DFT results

Crystal, Space group, System, Theory, Remark, Result
amorphous InGaZnO4 generated with a cooling rate of 270 K/ps, -, "O atom (of a hydroxyl; neighbours Zn at 1.86 Å (which has 3 O), Zn at 1.96 Å (5 O); H at 0.983 Å; 0.98 Å from the defect) at interstitial H (charge +1; as a hydroxyl; nearest metals Zn at 2.3 Å, Zn at 2.4 Å, Ga at 2.5 Å, Ga at 2.8 Å and In at 3.2 Å)", r²SCAN ΔSCF, "a learned potential made the glass; without the cell's charged background, about 0.2 eV higher per unit of positive charge", core-level O 1s binding-energy shift (relative to its element's mean in the defect-free film) 1.21 eV
self-trapped holes (a peroxide at charge +2) in amorphous In-Zn oxide (In:Zn = 5:1), -, "on atoms within a few Å of an O site at the top of the valence band, originally bonded to Zn at 1.97 Å, Zn at 1.99 Å, In at 2.11 Å, In at 2.28 Å", DFT-HSE06, "a learned potential made the glass; not checked against measurements, and a related check on crystals missed; a single hole may be bound too weakly; one site in one model", transition level below conduction band (+2/+1) 0.61 eV; transition level below conduction band (+1/0) 1.27 eV; transition level above valence band (+2/+1) 1.15 eV; transition level above valence band (+1/0) 0.49 eV
hexagonal titanium, P6_3/mmc, "randomly distributed C interstitials, concentration of 12.0 per 100 host sites, no thermal vibrations, isotropic average", r²SCAN + Kubo-Greenwood on PBEsol geometries, not checked against measurements, residual resistivity 151 μΩ cm; residual resistivity per defect concentration 13 μΩ cm per % of sites
cubic columbium, Im-3m, substitutional Os dopant, DFT-r2SCAN, -, relaxation volume (216-site supercell) -5.6 Å³; distance from the defect atom to the nearest Nb atom 2.80 Å; Bader charge of the Os defect atom -1.87 e